Computed values

Within r²SCAN, diffusion of interstitial hydrogen in hafnium nitride in Fm3̄m (at the highest-energy saddle point for 3D diffusion, H coordinated by 2 Hf and 2 N) is found to have a minimum H-Hf distance of 1.67 Å, a minimum H-N distance of 1.86 Å, a distance from H to the nearest ideal Hf lattice site of 1.60 Å and a hydrogen hopping distance of 2.26 Å.